Computed values

At the GGA-PBE level, RbKMnF4 [I4mm, No. 107] (under biaxial strain of -1.5% in the (100) plane) shows a lattice constant c of 13.51 Å, a density of 3.431 g/cm³, a mean distance to the nearest neighbour of 2.280 Å, a shortest distance from F to its first shell of neighbours of 2.100 Å, a longest distance from F to its first shell of neighbours of 2.168 Å and a strain normal to the (100) plane of 1.099 %.
According to r2SCAN meta-GGA, Cu3PTe4 [I-42m] (-2% biaxial strain in the (100) plane) has a lattice constant c of 11.42 Å, a density of 6.042 g/cm³, a mean distance to the nearest neighbour of 2.526 Å, a shortest distance from Te to its first shell of neighbours of 2.514 Å, a longest distance from Te to its first shell of neighbours of 2.571 Å and a strain normal to the (100) plane of 2.332 %.